Simulation summary

Within RPBE//r2SCAN+rVV10, the removal of one surface atom as Ge(g) on clean p(2×2)-reconstructed Ge(100) surface with asymmetric (buckled) dimers after uptake of 0.8 O atoms/nm² (surface unit cell of 1.28 nm²) (remark: not checked against measurements; a rebuilt layer, which a real surface needn't reach; an upper bound) is found to have a ΔE<sub>rem</sub> (minimum over sites found, any ligands supplied by the surface) of 3.38 eV. Within hybrid DFT (HSE06), an O vacancy near the interface of amorphous HfO2 on amorphous Al2O3 (0.9 Å into the amorphous HfO2 from interface 1, total charge +2, reaction: H in the O vacancy + H on a nearby anion → the vacancy + H2) (remark: one path at one site in one model; may include a change elsewhere in the stack; the products have a lower arrangement; not checked against measurements) is found to have an activation energy for the reverse reaction, E<sub>a</sub>,r of 0.50 eV and a reaction energy ΔE<sub>r</sub> (E<sub>FS</sub> − E<sub>IS</sub>) of 0.77 eV. a free-standing (111) slab of polar orthorhombic (Pca21) ZrO<sub>2</sub> with 5 cation layers (c as the polar axis, uptake of 6 H<sub>2</sub>O per surface in a 46 Å² cell) was studied in one-shot HSE06 on r2SCAN+rVV10 orbitals and geometries (remark: not checked against measurements; some molecules are loosely bound and turn easily; sensitive to the arrangement of H), where its IP − IP_bare (each from the bulk valence band edge and averaged over both faces) equals -1.00 eV. a-In-Ga-O (In:Ga = 1:5) containing an H_i defect (site-averaged value) was studied in hybrid DFT (HSE06) (remark: a learned potential made the glass; not checked against measurements; leaves out levels buried in the valence band, so may be too shallow; some of its traps are shallow in r2SCAN, and may ionise in a larger cell), where its filled Kohn-Sham defect level relative to the conduction band minimum (charge -1, as a hydroxyl beside two trapped electrons) equals -1.62 eV. the gas-phase dissociation Mg(NMe2)2⁻ → Mg(NMe2)⁻ + NMe2 was studied in ωB97M-V//ωB97X-D3(BJ) (remark: not checked against measurements), where its ΔE<sub>diss</sub>(0 K) equals 2.03 eV. Within rev-vdW-DF2//r2SCAN+rVV10, the etch step (*Si)3Si• + CHF3(g) → (*Si)3SiF + CHF2(g) (the dangling bond taking F from CHF3) on Si(111), with one H on each top Si atom (1.15 nm² cell) (remark: r2SCAN+rVV10 missed its lab check on barriers; semilocal DFT tends to lower or remove radicals' barriers) is found to have an E<sub>act</sub> (adsorbed reactants → TS) of 0.94 eV, a transition state energy E<sub>TS</sub> referenced to the free reactants of 0.81 eV, a reverse barrier from the adsorbed products of 1.23 eV and an overall E<sub>a</sub> (max. rise from any state to a later one, incl. desorption) of 0.94 eV. A N<sub>O</sub> center in InGaZnO<sub>4</sub> (P2/m, #10) (cation-ordered structure, O site coordinated by 3 In + 1 Zn, average distance 2.12 Å, total magnetic moment 1 μB for q = +4 and 2 μB for q = +3, metastable configuration for q = +3) was studied in DD-r2SCAN (remark: it has rearranged away from the named sites; one charge is never the lowest (negative U); an unsure charge correction; from an extrapolated curve; such barriers missed their lab check, and real ones can be far lower), where its classical thermal barrier for electron capture from the 1D configuration-coordinate model, starting charge state +4 equals 0.00 eV, its Marcus barrier for electron capture in charge state +4 equals 0.00 eV and its Marcus activation energy for hole capture by the defect in charge state +3 equals 0.91 eV. Within HSE06 on r2SCAN geometries, an O atom (bonded to 2 In and 1 Ga at 1.87 to 2.15 Å) in amorphous ternary oxide containing indium and gallium in a mole ratio of 3 to 1 (undefected host, quenched structure no. 3) (remark: such values missed their lab check; a learned potential made the glass) is found to have a ¹⁷O quadrupolar coupling constant C_Q of 5.86 MHz. Within B2GP-PLYP-D3(BJ)//ωB97X-D3(BJ), the gas-phase dissociative electron attachment e⁻ + Sn(OH)(dmap) → Sn(dmap) + OH⁻ (dmap: 1-dimethylamino-2-propoxo) (remark: not checked against measurements) is found to have a thermodynamic threshold (T = 0 K) of 2.40 eV. Within PBE0-D3(BJ)//ωB97X-D3(BJ), the gas-phase electron-impact dissociative ionization e + NbO<sub>2</sub> → NbO⁺ + O + 2e (remark: not checked against measurements) is found to have a thermodynamic threshold (T = 0 K) of 13.53 eV. Within optB88-vdW//rev-vdW-DF2, a surface-bound CH layer on (010)-oriented ScSi with scandium–silicon termination (unit cell with c < a < b) (1.16 nm² surface supercell) (remark: not checked against measurements; the program warned about an electronic state) is found to have an adsorbate formation energy averaged over the layer, 0.9 nm⁻², with chemical potentials set by CH<sub>4</sub>(g) and H<sub>2</sub>(g) of 1.29 eV, an adsorbate formation energy averaged over the layer, 3.4 nm⁻², with chemical potentials set by CH<sub>4</sub>(g) and H<sub>2</sub>(g) of 1.33 eV, an adsorbate formation energy averaged over the layer, 5.2 nm⁻², with chemical potentials set by CH<sub>4</sub>(g) and H<sub>2</sub>(g) of 1.30 eV, an adsorbate formation energy averaged over the layer, 6.9 nm⁻², with chemical potentials set by CH<sub>4</sub>(g) and H<sub>2</sub>(g) of 1.32 eV, an adsorbate formation energy averaged over the layer, 7.7 nm⁻², with chemical potentials set by CH<sub>4</sub>(g) and H<sub>2</sub>(g) of 1.31 eV and an adsorbate formation energy averaged over the layer, 8.6 nm⁻², with chemical potentials set by CH<sub>4</sub>(g) and H<sub>2</sub>(g) of 1.36 eV. Within r2SCAN+rVV10, halite-type Al<sub>0.67</sub>Sc<sub>0.33</sub>N with boron replacing 2.08% of the host cations (unstressed, disorder represented by a single Al<sub>31</sub>Sc<sub>16</sub>BN<sub>48</sub> quasirandom cell) is found to have an effective coordination number of aluminum of 5.8, a mean bond distance of Al to its bonded neighbours of 2.063 Å, an effective coordination number of scandium of 5.9, a mean bond distance of Sc to its bonded neighbours of 2.161 Å, an effective coordination number of boron of 3.0 and a mean bond distance of B to its bonded neighbours of 1.497 Å. Within r2SCAN+rVV10, a free-standing (100) slab of polar orthorhombic (Pca21) HfO<sub>2</sub> with 6 cation layers (c as the polar axis, uptake of 4 H<sub>2</sub>O per surface in a 25 Å² cell) (remark: not checked against measurements) is found to have a surface stress f along the 5.01 Å cell axis (f > 0 for tension) of -0.17 N/m, a transverse surface stress (90° to the 5.01 Å cell axis, tensile > 0) of -2.05 N/m and a surface shear stress magnitude along the 5.01 Å cell vector of 0.38 N/m. the gas-phase reaction SiH3CH3 → CH3 + SiH3 was studied in ωB97M-V//PBE0-D3(BJ) (remark: not checked against measurements), where its ΔH_298K of reaction equals 377.2 kJ/mol. C on N's site next to C on Si's site in β-Si3N4 (P63/m) (charge 0, Cs symmetry, local vibrational mode: the highest of 3, in a phonon gap) was studied in DFT (r2SCAN) (remark: may lie within the host's longitudinal optical band), where its angle of the vibration direction to the c-axis for the defect's carbon atom nearest to nitrogen equals 36 degrees. Within r2SCAN+rVV10, an unsupported 6-cation-layer Hf<sub>0.5</sub>Zr<sub>0.5</sub>O<sub>2</sub> (010) slab cleaved from the monoclinic P21/c phase (alternating planes of hafnium and zirconium, uptake of 4 H<sub>2</sub>O per 27 Å² cell on each face) (remark: not checked against measurements; some molecules are loosely bound and turn easily; sensitive to the arrangement of H) is found to have an effective coordination number (ECoN) of cation layer 1 from the higher-vacuum-level surface of 6.8, an effective coordination number (ECoN) of cation layer 2 from the higher-vacuum-level surface of 6.7, an effective coordination number (ECoN) of cation layer 3 from the higher-vacuum-level surface of 6.8, an effective coordination number (ECoN) of cation layer 4 from the higher-vacuum-level surface of 6.7, an effective coordination number (ECoN) of cation layer 5 from the higher-vacuum-level surface of 6.8 and an effective coordination number (ECoN) of cation layer 6 from the higher-vacuum-level surface of 6.8. MoF6 adsorbed on a full inhibitor layer of ethanol (bound by EtOH + OH* → C2H5O* + H2O; 3.4 per nm²) on amorphous SiO2 with 4.1 OH per nm² (1.45 nm² cell, gas at 10 Pa) was studied in transition-state theory on optB88-vdW//r2SCAN+rVV10 (remark: not checked against measurements; one patch of a glass that a learned potential made; the slab has a lower form; with estimated vibrations), where its log10 θ<sub>eq</sub> of the intact molecule at 400 °C, neglecting reactions equals -8.5. rutile-structured TiO<sub>2</sub> with Ti-site Ge substitution (1 in 8 f.u.) (pseudomorphic (101) layer on RuO<sub>2</sub>, P-1 symmetry) was studied in DFT-PBEsol (remark: not checked against measurements), where its elastic strain energy relative to the stress-free state equals 10.8 meV per formula unit, its ½(σ<sub>11</sub> + σ<sub>22</sub>) in the film plane (positive when tensile) equals -3.9 GPa, its in-plane strain ε<sub>a</sub> imposed through the basal lattice constant (tensile > 0) equals -2.40 % and its in-plane strain ε<sub>c</sub> imposed through lattice constant c (tensile > 0) equals 5.36 %. Within r2SCAN+rVV10, polar orthorhombic (Pca21) Hf<sub>0.5</sub>Zr<sub>0.5</sub>O<sub>2</sub> with La on 18.8% of the cation sites and compensating vacancies on 4.69% of the O sites (unstressed, disorder represented by a single Hf<sub>13</sub>Zr<sub>13</sub>La<sub>6</sub>O<sub>61</sub> quasirandom cell) (remark: the polar phase is strongly distorted) is found to have a cell volume normalized per cation site of 35.39 Å3 and an average polar anion displacement relative to the fluorite structure of 0.147 Å. Cleavage through a sheet of Nb on Al sites in the (111) plane of Al (Fm-3m) (3.63 Nb per nm² or 1 per 4 primitive cells of the plane, neutral cell, cut between atomic planes 2.30 Å apart) was studied in DFT (r2SCAN) (remark: not checked against measurements), where its ideal work of separation to form two relaxed surfaces equals 2.06 J/m2. An As atom (bonded to 4 Ga at 2.45 to 2.46 Å; 7.7 Å into the GaAs from the interface) in a stack of pseudomorphic In0.5Ga0.5P on GaAs(001) was studied in PBEsol ΔSCF on HSE06 geometries (remark: atoms' shifts narrowly missed their lab check; one small model of the interface; the alloy is an ordered stand-in), where its As 3d binding energy shift relative to the average inside the GaAs layer equals 0.00 eV, its As 3d BE shift due to initial-state effects, relative to the average BE inside the GaAs equals 0.00 eV and its final-state part of the As 3d CLS (vs. GaAs interior mean) equals 0.00 eV. bond cleavage in SiH<sub>4</sub>* giving SiH<sub>3</sub>* + H* on Si-terminated C54-TiSi<sub>2</sub>(111) after preadsorption of 10.3 Cl atoms nm⁻² (1.36 nm² surface supercell) was studied in RPBE//rev-vdW-DF2 (remark: the surface itself rearranges; the layer rearranges into a lower form than its reference; an adsorbed state may be short-lived; the layer has a lower arrangement that the search missed; counts from the reactant's rearranged layer; the top may be too high, as its layer is in a higher form than the reactant's; may include a further rebuilding of the surface), where its E<sub>TS</sub> − E(separately adsorbed products) equals 1.07 eV. Hf_Ru in RuSi(110) (CsCl type, Ru/Si termination, depth 0.2 Å) was studied in BEEF-vdW on rescaled rev-vdW-DF2 geometries (remark: the same calculation in rev-vdW-DF2 missed its lab check on pure metals), where its Hf_Ru defect formation energy with chemical potentials from solid Hf and solid Ru equals -0.01 eV and its ΔE<sub>seg</sub> (this site minus the equivalent site at 4.2 Å depth) equals -1.71 eV. Within DFT (r2SCAN), an O atom (bonded to 4 Zn at 1.96 to 2.00 Å) in amorphous In-Zn oxide (In:Zn = 1:3) (defect-free, quenched sample 4) (remark: such values missed their lab check; a learned potential made the glass) is found to have a ¹⁷O quadrupolar coupling constant C_Q of -3.68 MHz and an electric field gradient asymmetry parameter of 0.15. Within DFT (r2SCAN), Zr at the Σ9 (221)[1-10] symmetric tilt grain boundary in bcc Mo (substituting for Mo 3.8 Å from the boundary plane, one solute atom per 0.89 nm²) (remark: this method missed its lab check) is found to have a segregation energy ΔE<sub>seg</sub> from a bulk Mo substitutional site (negative if bound) of -0.07 eV. Within PBEsol ΔSCF on r2SCAN geometries, Sb on La's site in hexagonal La2O3 (P-3m1) (charge -2, on the O site with 4 La at 2.37 to 2.45 Å, atom: O with 5 La at 2.37 to 2.88 Å and 2 O at 2.89 to 3.00 Å, 3.0 Å from the defect) (remark: such values missed their lab check) is found to have an O 1s core-level shift relative to the same site in the perfect crystal of -0.39 eV and an O 1s core-level binding energy shift relative to the average over O sites in the perfect crystal of -0.65 eV. A C atom (bonded to 5 Ti at 2.06 to 2.10 Å and 1 Al at 2.07 Å; bonded to the added Al; 1.9 Å into the electrode from the electrode's outer plane) at Al on Ti's site (in the electrode's outer plane) in a stack of amorphous HfO2 between Ti3AlC(001) electrodes was studied in LAK ΔSCF on r2SCAN geometries (remark: atoms' shifts narrowly missed their lab check; one small model of the interface; the stack's own moments are left out), where its XPS binding energy of C 1s with respect to the Fermi level, calibrated to a single experimental line equals 282.18 eV and its ΔE<sub>B</sub>(C 1s) relative to the electrode-interior average without the defect equals 0.07 eV. Within HSE06 on r2SCAN geometries, an O vacancy holding one H (charge 0; as H on metal; the missing O was bonded to 3 In and 1 Zn; nearest metals In at 1.9 Å, Ga at 1.9 Å, In at 2.5 Å, In at 3.0 Å and Zn at 3.0 Å) in amorphous oxide with a metal composition of In:Ga:Zn = 4:1:1 (remark: not checked against measurements; a learned potential made the glass; the structure isn't a minimum in HSE06; it may ionize in a larger cell; this form is never the stable one in HSE06) is found to have a square root of the second central moment of the full EPR spectrum due to In, Ga and H hyperfine interactions of 143.1 mT, a square root of the second central moment of the full EPR spectrum due to In, Ga and H hyperfine interactions without the nucleus contributing most of 45.6 mT and an unpaired-spin participation ratio relative to the cell size (about 170 atoms) of 0.049. Within PBE0-D3(BJ)//ωB97X-D3(BJ), the gas-phase protolysis Ir(MeCp)(cod) + HI → Ir(cod)I + MeCpH (MeCpH: 1-methylcyclopentadiene, cod: 1,5-cyclooctadiene) (remark: the same calculation in ωB97M-V missed its lab check on transition metals' reaction enthalpies) is found to have a 298 K reaction enthalpy of 74.3 kJ/mol. Within r2SCAN+rVV10, a van der Waals stack of two oppositely oriented HfS<sub>2</sub> monolayers in the AbC AcB arrangement (biaxial strain ε = -4%, site order: bottom to top, uppercase = anion) (remark: not checked against measurements) is found to have a VB edge position at Γ relative to E<sub>vac</sub> on the upper side of -6.279 eV, a proportion of the valence-band-edge state localised in layer 1 from the bottom of 83 %, a proportion of the valence-band-edge state localised in layer 2 from the bottom of 17 %, a CBM energy at the M point referenced to the top-surface vacuum level of -5.324 eV, a fraction of the CBM state localized on layer 1 from the bottom of 1 % and a fraction of the CBM state localized on layer 2 from the bottom of 99 %. Within scalar-relativistic Hartree-Fock, a two-atom system of uncharged Y and I in free space (spin treatment: unrestricted, state: lowest found) (remark: unlike r2SCAN's) is found to have a N<sub>α</sub> − N<sub>β</sub> at R = 0.35 Å of 4, a N<sub>α</sub> − N<sub>β</sub> at R = 1.1 Å of 2, a N<sub>α</sub> − N<sub>β</sub> at R = 1.2 Å of 4, a N<sub>α</sub> − N<sub>β</sub> at R = 1.3 Å of 4, a N<sub>α</sub> − N<sub>β</sub> at R = 1.4 Å of 4 and a N<sub>α</sub> − N<sub>β</sub> at R = 1.6 Å of 0.00. Germanium diffusing interstitially in 4H-SiC (P6<sub>3</sub>mc, #186) (path: the lowest for long-range travel within one plane, charge +2) was studied in DFT (r2SCAN) (remark: not checked against measurements), where its migration energy ΔE<sub>m</sub> equals 2.06 eV.